Simulation summary

[HSE06] monoclinic hafnia in #14, silicon substitutional on hafnium complexed with a nitrogen substitutional on oxygen, +2 charge state, spin-1/2, at the O site with 3 Hf neighbors at an average distance of 2.08 Å, near-C1 symmetry: net spin on all the Hf atoms = 0.00 electrons, net spin on all the N atoms = 0.74 electrons, net spin on all the O atoms = 0.26 electrons, net spin on all the Si atoms = 0.00 electrons
[r2SCAN] Cu3Au-type Ir₃V (remark: not checked against measurements): product ρλ of resistivity and mean free path (constant mean free path) = 10.7 ×10⁻¹⁶ Ω m²
[LDA] Gd/Si co-doped ZrO₂ (6.25/3.12 cat.%, antipolar o-phase, Pbca) with 1.56% of its O sites vacant for charge balance, 0 GPa, Zr₂₉Gd₂SiO₆₃ quasirandom supercell, single configuration (remark: not checked against measurements; 4f levels left out): theoretical band gap (counting any defect levels) = 3.8 eV
[HSE06 on r2SCAN+rVV10 geometries] polar orthorhombic (Pca21) Hf0.5Zr0.5O2 with La on 6.25% of the cation sites and compensating vacancies on 1.56% of the O sites, clamped to the polar phase's (001) plane at +2% biaxial strain, in its own lowest orientation, one quasi-random Hf15Zr15La2O63 cell (remark: not checked against measurements): energy relative to the polar Pca21 film = -13.2 meV per formula unit
[r2SCAN+rVV10//rev-vdW-DF2] acac transfer from adsorbed Al(acac)(CH₃) to the Al/Rh-terminated RhAl(110) surface to leave adsorbed Al(CH₃), acac: acetylacetonate (remark: this method puts whole depositions too far uphill): reaction energy (each species adsorbed separately) = 0.91 eV
[r2SCAN-D4//ωB97X-D3(BJ)] gas-phase dissociative ionization e⁻ + MoCp(CO)3 → Mo(CO)3⁺ + Cp + 2 e⁻ (remark: not checked against measurements): thermochemical threshold energy at 0 K = 11.90 eV
[r2SCAN] amorphous phase of In-Ga-Zn-O with 5:1:3 cation stoichiometry, In atom (bonded to 6 O; 3.92 Å from the defect) at interstitial H (charge -1; as H on metal; nearest metals Zn at 1.7 Å, In at 1.9 Å, In at 2.9 Å, Zn at 3.1 Å and In at 3.5 Å) (remark: not checked against measurements; a learned potential made the glass; usually not the lowest form at this charge; includes a lasting rearrangement of the glass; without the cell's charged background, about 0.2 eV higher per unit of positive charge; with the core hole its sign may differ): initial-state In 1s binding-energy shift (relative to its element's mean in the defect-free film) = -0.18 eV, initial-state In 1s binding-energy shift (relative to the same atom without the defect) = -0.44 eV
[scalar-relativistic r2SCAN] two-atom system of uncharged Sr and Hg in free space, lowest electronic state identified: energy of the next electron configuration found above the lowest (2.8 Å apart) = 0.33 eV, energy of the next electron configuration found above the lowest (3 Å apart) = 0.55 eV, energy of the next electron configuration found above the lowest (3.25 Å apart) = 0.78 eV, energy of the next electron configuration found above the lowest (3.5 Å apart) = 0.97 eV
[transition-state theory on PBE0-D3(BJ)] gas-phase reaction AsH2(tBu) + H2O → AsH(tBu)(OH) + H2 (remark: not checked against measurements; the barrier from the reactants' complex may be much higher): log10 of the rate per molecule in s⁻¹ under 100 Pa of the co-reactant (200 °C) = -21.7, log10 of the rate per molecule in s⁻¹ under 100 Pa of the co-reactant (300 °C) = -17.5, log10 of the rate per molecule in s⁻¹ under 100 Pa of the co-reactant (400 °C) = -14.6
[r2SCAN+rVV10] Cl-passivated Si(001)-(2×1), neutral Bi atom on Si's site, 2.36 nm² simulation cell (remark: this method missed its lab check): segregation energy from the ninth atomic layer to the top atomic layer (negative if favourable) = -0.19 eV, segregation energy from the ninth atomic layer to the second atomic layer (negative if favourable) = -0.27 eV, segregation energy from the ninth atomic layer to the third atomic layer (between the dimer rows) (negative if favourable) = -0.17 eV, segregation energy from the ninth atomic layer to the third atomic layer (under a dimer row) (negative if favourable) = 0.02 eV, segregation energy from the ninth atomic layer to the fourth atomic layer (between the dimer rows) (negative if favourable) = -0.20 eV, segregation energy from the ninth atomic layer to the fourth atomic layer (under a dimer row) (negative if favourable) = 0.12 eV
[PBEsol on HSE06 geometries] InGaZnO4 in P2/m, Ir on Ga's site, Ga and Zn ordered in rows, charge +1, spin 1/2, about Cs symmetry, nucleus: Ga with 5 O at 1.89 to 2.23 Å, 3.16 Å from the atom with the most spin: quadrupole coupling eQVzz/h of ⁶⁹Ga = 9.93 MHz, net spin on the atom (in its Voronoi cell) = -0.002 electrons
[r2SCAN molecular dynamics] fluorinated monoclinic ZrO2(001), with 7.5 bridging F per nm², recoil ejection of O from the surface, single trajectory, O bonded to 2 Zr atoms of the slab and 0.22 Å lower than the highest atom, given 10.43 eV of kinetic energy along the outward normal, 1.07 nm² supercell, T = 0 K: greatest force pulling the O back = 6.38 eV/Å, rise of the O at the greatest force = 0.80 Å, angle of its flight from the normal (as the O comes clear) = 21 degrees, kinetic energy of its lateral motion (as the O comes clear) = 0.12 eV, kinetic energy of the slab (as the O comes clear) = 0.28 eV, largest displacement in the slab (as the O comes clear) = 0.23 Å